Relaxed structures from a DFT study of interstitial C at the 30° Shockley partial in Ge (Fd-3m)

They can include metastable forms and reference structures, such as a clean host or a free molecule. Learned potentials proposed many of the starting structures, and made any amorphous part.

The defect in the dipole's cell (CGe576, charge +2, net moment 0.8 μB), relaxed in r2SCAN:
577
Lattice="21.4749 -19.7064 0.976 20.3655 19.7064 -0.8394 0 0 16.0607" pbc="T T T"
Ge 12.513 9.418 -0.336
Ge 28.768 10.257 -0.275
Ge 17.223 6.141 -0.162
Ge 26.487 6.969 -0.172
Ge 19.525 9.415 -0.153
Ge 26.468 9.419 -0.192
Ge 14.851 10.232 -0.223
Ge 14.877 12.704 -0.208
Ge 17.279 3.683 -0.088
Ge 24.237 3.688 -0.057
Ge 24.184 6.143 -0.125
Ge 19.544 6.956 -0.13
Ge 21.843 10.232 -0.146
Ge 21.853 12.692 -0.123
Ge 17.215 13.518 -0.142
Ge 24.167 13.513 -0.149
Ge 17.277 15.982 -0.071
Ge 24.208 15.971 -0.085
Ge 21.936 2.86 -0.039
Ge 19.616 16.808 -0.043
Ge 19.747 -0.417 0.095
Ge 26.65 -0.421 0.115
Ge 15.201 0.405 0.078
Ge 22.046 0.404 0.08
Ge 28.909 0.46 0.104
Ge 19.889 -2.872 0.2
Ge 12.936 -0.429 0.155
Ge 12.97 -2.899 0.287
Ge 26.875 -2.873 0.296
Ge 29.323 -6.961 0.439
Ge 10.746 -6.299 0.459
Ge 31.66 -6.114 0.54
Ge 10.74 -3.893 0.457
Ge 31.667 -3.621 0.504
Ge 8.408 -7.018 0.582
Ge 6.143 -2.893 0.695
Ge 34.034 -2.834 0.854
Ge 6.21 -0.408 0.867
Ge 3.954 0.43 0.959
Ge 41.259 -0.423 1.065
Ge 38.956 0.417 1.103
Ge 4.236 2.887 1.196
Ge 34.218 -0.373 1.262
Ge 6.604 3.687 1.278
Ge 6.649 6.154 1.369
Ge 34.556 3.777 1.489
Ge 34.581 6.216 1.54
Ge 8.997 6.936 1.583
Ge 11.347 10.26 1.645
Ge 13.711 6.134 1.749
Ge 29.927 7.069 1.733
Ge 29.929 9.495 1.725
Ge 9.602 -0.652 1.788
Ge 11.435 2.81 1.754
Ge 32.252 3.022 1.769
Ge 13.755 3.669 1.835
Ge 27.65 6.174 1.835
Ge 16.04 6.954 1.827
Ge 16.029 9.418 1.798
Ge 18.357 10.235 1.848
Ge 25.31 10.23 1.825
Ge 25.312 12.68 1.842
Ge 18.456 2.861 1.947
Ge 27.686 3.719 1.91
Ge 20.71 6.137 1.889
Ge 23.022 6.955 1.884
Ge 23 9.411 1.861
Ge 18.375 12.698 1.869
Ge 20.7 13.516 1.889
Ge 23.076 16.807 1.942
Ge 25.398 2.872 1.961
Ge 20.768 3.679 1.957
Ge 20.756 15.976 1.958
Ge 16.288 -0.419 2.14
Ge 23.211 -0.421 2.102
Ge 30.06 -0.4 2.099
Ge 11.75 0.384 2.135
Ge 18.589 0.407 2.103
Ge 25.491 0.415 2.095
Ge 18.758 -16.822 2.176
Ge 21.083 -15.991 2.157
Ge 21.136 -13.53 2.243
Ge 21.062 -3.693 2.22
Ge 16.422 -2.875 2.23
Ge 23.373 -2.876 2.232
Ge 16.525 -12.686 2.302
Ge 23.462 -12.712 2.262
Ge 16.524 -10.235 2.332
Ge 23.478 -10.249 2.299
Ge 18.836 -9.42 2.294
Ge 25.808 -9.438 2.349
Ge 18.81 -6.965 2.284
Ge 25.794 -6.974 2.333
Ge 14.173 -6.16 2.349
Ge 21.123 -6.15 2.276
Ge 14.128 -3.707 2.293
Ge 28.074 -3.69 2.342
Ge 32.216 0.647 2.346
Ge 28.122 -6.156 2.416
Ge 9.582 -3.007 2.43
Ge 30.393 -2.832 2.425
Ge 30.492 -10.285 2.516
Ge 11.893 -9.45 2.462
Ge 11.881 -7.013 2.481
Ge 32.844 -6.962 2.579
Ge 7.254 -6.215 2.611
Ge 7.277 -3.776 2.65
Ge 35.191 -6.171 2.764
Ge 35.24 -3.704 2.839
Ge 7.582 0.377 2.793
Ge 37.607 -2.899 2.921
Ge 2.828 -0.425 2.949
Ge 0.54 0.417 2.993
Ge 37.885 -0.439 3.122
Ge 35.628 0.408 3.175
Ge 7.803 2.824 3.268
Ge 35.7 2.887 3.43
Ge 10.176 6.078 3.626
Ge 33.427 7.02 3.57
Ge 10.173 3.583 3.687
Ge 31.094 3.895 3.742
Ge 31.09 6.303 3.719
Ge 12.511 6.933 3.728
Ge 12.516 9.417 3.681
Ge 26.493 6.978 3.849
Ge 26.471 9.429 3.828
Ge 14.853 10.23 3.792
Ge 28.777 10.262 3.76
Ge 14.879 12.7 3.807
Ge 14.948 2.854 3.889
Ge 28.866 2.897 3.9
Ge 17.271 3.677 3.931
Ge 17.216 6.137 3.855
Ge 24.19 6.145 3.896
Ge 19.538 6.954 3.886
Ge 19.523 9.415 3.86
Ge 21.842 10.234 3.868
Ge 21.859 12.695 3.888
Ge 17.216 13.511 3.879
Ge 24.176 13.516 3.864
Ge 24.227 15.975 3.923
Ge 21.942 2.863 3.981
Ge 24.243 3.689 3.964
Ge 17.277 15.972 3.951
Ge 19.612 16.804 3.978
Ge 19.78 -0.415 4.111
Ge 26.634 -0.416 4.124
Ge 15.077 0.402 4.128
Ge 22.073 0.408 4.105
Ge 28.898 0.427 4.074
Ge 22.22 -16.819 4.157
Ge 17.636 -15.978 4.209
Ge 24.56 -15.989 4.185
Ge 17.592 -3.695 4.239
Ge 19.894 -2.871 4.217
Ge 12.768 -0.453 4.234
Ge 17.672 -13.521 4.288
Ge 24.62 -13.526 4.273
Ge 19.987 -12.702 4.261
Ge 26.96 -12.717 4.341
Ge 19.994 -10.243 4.298
Ge 22.314 -9.428 4.303
Ge 15.344 -6.969 4.344
Ge 22.291 -6.969 4.292
Ge 24.613 -6.158 4.324
Ge 17.65 -6.15 4.293
Ge 24.556 -3.698 4.261
Ge 12.972 -2.9 4.31
Ge 26.871 -2.867 4.309
Ge 13.066 -10.256 4.435
Ge 26.985 -10.247 4.37
Ge 15.367 -9.42 4.351
Ge 29.334 -6.954 4.448
Ge 29.325 -9.437 4.493
Ge 10.698 -6.166 4.486
Ge 31.672 -6.102 4.543
Ge 10.682 -3.704 4.49
Ge 31.688 -3.608 4.485
Ge 8.4 -7.002 4.612
Ge 6.186 -2.924 4.7
Ge 34.084 -2.866 4.845
Ge 6.404 -0.457 4.81
Ge 4.102 0.409 4.916
Ge 32.315 0.636 4.926
Ge 41.249 -0.429 5.129
Ge 34.465 -0.428 5.161
Ge 38.972 0.416 5.18
Ge 4.257 2.877 5.197
Ge 6.617 3.679 5.272
Ge 6.658 6.149 5.373
Ge 34.59 3.781 5.463
Ge 34.595 6.217 5.545
Ge 32.301 2.984 5.629
Ge 9.003 6.936 5.592
Ge 11.346 10.265 5.658
Ge 11.403 2.793 5.785
Ge 13.7 6.123 5.77
Ge 27.659 6.163 5.849
Ge 16.032 6.945 5.845
Ge 29.952 7.021 5.765
Ge 16.027 9.41 5.813
Ge 29.942 9.46 5.752
Ge 25.306 10.23 5.844
Ge 13.736 3.651 5.857
Ge 27.705 3.709 5.903
Ge 20.71 6.14 5.904
Ge 23.021 6.958 5.898
Ge 22.996 9.413 5.877
Ge 18.357 10.226 5.863
Ge 18.382 12.688 5.883
Ge 25.303 12.68 5.866
Ge 20.707 13.513 5.902
Ge 23.09 16.808 5.949
Ge 30.284 -0.365 5.976
Ge 18.459 2.863 5.961
Ge 25.414 2.868 5.978
Ge 20.769 3.682 5.973
Ge 20.767 15.972 5.967
Ge 16.32 -0.421 6.111
Ge 23.229 -0.419 6.138
Ge 18.61 0.409 6.094
Ge 25.522 0.412 6.128
Ge 18.763 -16.817 6.196
Ge 21.084 -15.983 6.18
Ge 21.065 -3.691 6.237
Ge 16.425 -2.877 6.238
Ge 23.376 -2.874 6.248
Ge 21.138 -13.523 6.261
Ge 16.535 -12.68 6.31
Ge 23.463 -12.702 6.28
Ge 16.528 -10.231 6.347
Ge 23.483 -10.24 6.315
Ge 18.84 -9.417 6.311
Ge 18.811 -6.962 6.303
Ge 25.807 -6.961 6.345
Ge 21.125 -6.148 6.294
Ge 14.133 -3.712 6.315
Ge 28.107 -3.666 6.345
Ge 11.575 0.359 6.257
Ge 11.895 -9.458 6.447
Ge 25.814 -9.427 6.366
Ge 11.884 -7.021 6.444
Ge 14.178 -6.166 6.356
Ge 28.14 -6.138 6.424
Ge 30.442 -2.807 6.413
Ge 30.494 -10.284 6.528
Ge 32.841 -6.956 6.591
Ge 7.242 -6.213 6.641
Ge 9.548 -2.995 6.58
Ge 7.252 -3.778 6.705
Ge 35.192 -6.181 6.782
Ge 35.248 -3.719 6.856
Ge 37.602 -2.898 6.941
Ge 2.918 -0.425 6.911
Ge 7.389 0.415 6.917
Ge 0.638 0.419 6.967
Ge 37.806 -0.428 7.166
Ge 35.529 0.453 7.209
Ge 9.528 -0.644 7.252
Ge 7.764 2.847 7.301
Ge 35.677 2.916 7.444
Ge 10.165 6.084 7.645
Ge 33.437 7.016 7.578
Ge 10.153 3.591 7.708
Ge 31.172 3.693 7.728
Ge 31.147 6.161 7.72
Ge 12.503 6.937 7.745
Ge 12.513 9.42 7.695
Ge 26.469 9.416 7.841
Ge 14.854 10.224 7.807
Ge 28.77 10.252 7.763
Ge 14.886 12.691 7.819
Ge 14.961 2.853 7.901
Ge 28.881 2.892 7.903
Ge 17.275 3.685 7.945
Ge 17.22 6.144 7.871
Ge 24.186 6.142 7.909
Ge 19.541 6.958 7.903
Ge 26.491 6.965 7.858
Ge 19.522 9.417 7.88
Ge 21.84 10.235 7.887
Ge 21.85 12.694 7.909
Ge 17.224 13.506 7.888
Ge 24.164 13.517 7.885
Ge 24.205 15.974 7.948
Ge 29.104 0.447 8.014
Ge 21.942 2.86 7.994
Ge 24.245 3.686 7.972
Ge 17.293 15.967 7.957
Ge 19.631 16.805 7.987
Ge 19.752 -0.416 8.135
Ge 26.79 -0.413 8.102
Ge 15.194 0.405 8.112
Ge 22.056 0.404 8.122
Ge 22.242 -16.816 8.165
Ge 17.63 -15.978 8.228
Ge 24.577 -15.988 8.19
Ge 19.89 -2.872 8.232
Ge 12.93 -0.429 8.187
Ge 17.67 -13.519 8.304
Ge 24.63 -13.526 8.281
Ge 19.987 -12.7 8.278
Ge 19.998 -10.241 8.313
Ge 22.318 -9.424 8.319
Ge 22.301 -6.964 8.306
Ge 24.625 -6.15 8.336
Ge 17.641 -6.148 8.309
Ge 17.586 -3.691 8.256
Ge 24.572 -3.689 8.271
Ge 12.968 -2.9 8.318
Ge 26.897 -2.868 8.315
Ge 26.969 -12.722 8.351
Ge 13.052 -10.242 8.449
Ge 26.99 -10.25 8.383
Ge 15.363 -9.426 8.366
Ge 15.334 -6.974 8.361
Ge 29.327 -9.436 8.506
Ge 29.334 -6.951 8.461
Ge 10.745 -6.299 8.491
Ge 10.738 -3.892 8.488
Ge 31.685 -3.598 8.496
Ge 8.408 -7.02 8.619
Ge 31.67 -6.096 8.559
Ge 6.139 -2.888 8.729
Ge 34.079 -2.873 8.852
Ge 6.204 -0.404 8.901
Ge 3.946 0.431 8.994
Ge 41.341 -0.43 9.099
Ge 39.071 0.418 9.127
Ge 34.396 -0.428 9.175
Ge 4.234 2.888 9.227
Ge 6.603 3.688 9.308
Ge 6.648 6.155 9.4
Ge 34.586 3.775 9.503
Ge 34.595 6.216 9.561
Ge 8.997 6.938 9.613
Ge 29.962 7.001 9.724
Ge 29.946 9.447 9.74
Ge 11.345 10.267 9.674
Ge 9.597 -0.65 9.82
Ge 11.433 2.811 9.784
Ge 32.303 2.971 9.776
Ge 13.709 6.136 9.78
Ge 16.027 9.42 9.834
Ge 13.752 3.67 9.867
Ge 27.714 3.702 9.912
Ge 20.709 6.138 9.92
Ge 27.667 6.158 9.855
Ge 16.037 6.956 9.861
Ge 23.021 6.956 9.913
Ge 22.999 9.412 9.891
Ge 18.355 10.234 9.882
Ge 25.309 10.23 9.854
Ge 18.374 12.696 9.906
Ge 25.311 12.681 9.873
Ge 20.699 13.517 9.924
Ge 18.456 2.862 9.977
Ge 25.422 2.866 9.981
Ge 20.768 3.68 9.986
Ge 20.755 15.976 9.995
Ge 23.076 16.808 9.978
Ge 23.272 -0.418 10.122
Ge 30.182 -0.399 10.105
Ge 18.584 0.407 10.133
Ge 25.585 0.411 10.09
Ge 18.777 -16.816 10.205
Ge 21.096 -15.984 10.189
Ge 21.071 -3.688 10.248
Ge 16.284 -0.42 10.17
Ge 11.745 0.384 10.166
Ge 32.423 0.552 10.232
Ge 21.144 -13.524 10.274
Ge 16.536 -12.682 10.329
Ge 23.469 -12.707 10.293
Ge 23.484 -10.244 10.329
Ge 18.841 -9.417 10.324
Ge 18.815 -6.961 10.313
Ge 21.13 -6.146 10.305
Ge 14.127 -3.71 10.323
Ge 16.42 -2.876 10.26
Ge 23.386 -2.874 10.257
Ge 16.529 -10.232 10.362
Ge 25.813 -9.433 10.379
Ge 25.802 -6.968 10.36
Ge 14.172 -6.164 10.378
Ge 28.133 -6.152 10.442
Ge 28.095 -3.686 10.361
Ge 30.42 -2.835 10.437
Ge 30.492 -10.282 10.545
Ge 11.896 -9.457 10.487
Ge 11.88 -7.018 10.51
Ge 9.58 -3.006 10.461
Ge 32.841 -6.952 10.606
Ge 7.251 -6.213 10.641
Ge 7.275 -3.774 10.681
Ge 35.199 -6.186 10.791
Ge 7.577 0.379 10.827
Ge 35.254 -3.725 10.856
Ge 37.623 -2.911 10.946
Ge 2.834 -0.425 10.997
Ge 0.549 0.416 11.049
Ge 38.002 -0.461 11.127
Ge 35.782 0.412 11.082
Ge 7.801 2.826 11.3
Ge 35.715 2.879 11.447
Ge 33.434 7.015 11.59
Ge 10.172 3.584 11.717
Ge 31.105 3.84 11.746
Ge 10.175 6.08 11.657
Ge 31.107 6.269 11.741
Ge 12.513 9.42 11.711
Ge 12.509 6.936 11.759
Ge 14.85 10.235 11.829
Ge 28.784 10.244 11.768
Ge 14.872 12.707 11.848
Ge 14.947 2.853 11.918
Ge 28.86 2.906 11.938
Ge 17.215 6.138 11.886
Ge 24.195 6.141 11.918
Ge 19.537 6.954 11.917
Ge 26.5 6.97 11.867
Ge 19.522 9.415 11.893
Ge 26.475 9.423 11.851
Ge 21.841 10.234 11.899
Ge 21.858 12.695 11.921
Ge 17.211 13.513 11.916
Ge 24.175 13.515 11.895
Ge 21.948 2.862 12.003
Ge 17.27 3.677 11.961
Ge 24.251 3.684 11.981
Ge 17.269 15.975 11.993
Ge 24.227 15.975 11.957
Ge 19.605 16.804 12.016
Ge 19.792 -0.416 12.128
C 32.814 0.275 12.112
Ge 22.091 0.407 12.112
Ge 28.991 0.443 12.082
Ge 22.224 -16.818 12.191
Ge 17.647 -15.974 12.242
Ge 24.562 -15.988 12.218
Ge 19.897 -2.872 12.243
Ge 26.695 -0.417 12.156
Ge 15.073 0.401 12.157
Ge 17.677 -13.516 12.319
Ge 24.621 -13.526 12.305
Ge 19.993 -12.699 12.292
Ge 19.997 -10.239 12.328
Ge 22.317 -9.425 12.333
Ge 22.296 -6.965 12.322
Ge 17.651 -6.15 12.321
Ge 17.593 -3.695 12.267
Ge 24.565 -3.693 12.288
Ge 12.97 -2.902 12.339
Ge 26.889 -2.872 12.332
Ge 12.766 -0.455 12.263
Ge 26.96 -12.717 12.373
Ge 26.985 -10.247 12.401
Ge 15.368 -9.422 12.379
Ge 15.344 -6.971 12.373
Ge 24.62 -6.154 12.352
Ge 13.066 -10.258 12.462
Ge 29.324 -9.438 12.524
Ge 29.331 -6.955 12.479
Ge 10.699 -6.17 12.513
Ge 10.682 -3.707 12.519
Ge 31.68 -3.605 12.505
Ge 8.404 -7.015 12.63
Ge 31.667 -6.101 12.579
Ge 6.185 -2.923 12.733
Ge 6.403 -0.456 12.847
Ge 34.077 -2.902 12.855
Ge 34.451 -0.45 12.92
Ge 4.1 0.409 12.961
Ge 41.229 -0.43 13.184
Ge 38.939 0.414 13.241
Ge 4.257 2.877 13.232
Ge 6.617 3.679 13.304
Ge 6.657 6.149 13.405
Ge 34.61 3.784 13.501
Ge 31.927 0.855 13.638
Ge 34.59 6.227 13.574
Ge 9.002 6.936 13.623
Ge 11.343 10.264 13.69
Ge 11.403 2.793 13.814
Ge 32.256 3.218 13.815
Ge 13.7 6.123 13.799
Ge 29.948 7.022 13.78
Ge 16.025 9.413 13.846
Ge 29.94 9.46 13.768
Ge 13.737 3.652 13.886
Ge 27.69 3.713 13.94
Ge 20.712 6.137 13.931
Ge 27.655 6.168 13.876
Ge 16.031 6.947 13.876
Ge 23.024 6.955 13.922
Ge 22.999 9.41 13.903
Ge 18.355 10.228 13.896
Ge 25.309 10.226 13.868
Ge 18.379 12.691 13.918
Ge 25.307 12.676 13.893
Ge 20.704 13.514 13.935
Ge 18.461 2.862 13.987
Ge 25.402 2.869 14.005
Ge 20.771 3.68 13.997
Ge 20.763 15.974 14.003
Ge 23.087 16.807 13.982
Ge 16.323 -0.421 14.134
Ge 23.224 -0.421 14.149
Ge 18.614 0.407 14.113
Ge 25.516 0.413 14.139
Ge 18.759 -16.82 14.231
Ge 21.083 -15.986 14.213
Ge 30.019 -0.465 14.225
Ge 21.134 -13.526 14.294
Ge 16.535 -12.679 14.342
Ge 23.46 -12.706 14.312
Ge 23.479 -10.244 14.346
Ge 18.839 -9.418 14.341
Ge 18.811 -6.963 14.333
Ge 21.124 -6.149 14.323
Ge 14.134 -3.712 14.343
Ge 21.064 -3.692 14.265
Ge 16.426 -2.877 14.266
Ge 23.377 -2.876 14.275
Ge 11.578 0.358 14.287
Ge 16.526 -10.229 14.378
Ge 25.809 -9.435 14.397
Ge 25.797 -6.97 14.378
Ge 14.178 -6.166 14.385
Ge 28.08 -3.69 14.385
Ge 11.895 -9.46 14.475
Ge 11.885 -7.023 14.472
Ge 28.129 -6.158 14.46
Ge 30.43 -2.887 14.472
Ge 30.492 -10.285 14.56
Ge 32.832 -6.956 14.626
Ge 9.55 -2.997 14.609
Ge 7.245 -6.219 14.661
Ge 7.255 -3.783 14.73
Ge 35.175 -6.162 14.821
Ge 35.22 -3.689 14.91
Ge 7.397 0.415 14.948
Ge 37.574 -2.885 14.974
Ge 2.902 -0.425 14.952
Ge 0.614 0.417 15.017
Ge 37.646 -0.406 15.185
Ge 35.29 0.461 15.217
Ge 9.533 -0.645 15.282
Ge 7.767 2.847 15.333
Ge 35.646 2.904 15.498
Ge 33.427 7.024 15.617
Ge 10.155 3.59 15.739
Ge 10.167 6.083 15.676
Ge 31.101 6.268 15.794
Ge 12.505 6.935 15.775
Ge 14.964 2.853 15.93
Ge 31.088 3.837 15.866
Ge 28.835 2.915 15.958
Ge 22.237 -16.819 16.199
Ge 24.574 -15.99 16.222
Ge 17.611 -15.991 16.257
Ge 17.656 -13.528 16.337
Ge 24.626 -13.529 16.313
Ge 19.976 -12.708 16.309
Ge 19.991 -10.247 16.344
Ge 22.292 -6.97 16.338
Ge 17.641 -6.148 16.339
Ge 17.585 -3.691 16.285
Ge 24.555 -3.698 16.305
Ge 26.966 -12.726 16.382
Ge 26.985 -10.255 16.415
Ge 15.362 -9.422 16.398
Ge 22.311 -9.431 16.35
Ge 15.334 -6.972 16.392
Ge 24.614 -6.158 16.369
Ge 13.05 -10.235 16.481
Ge 29.322 -9.443 16.54
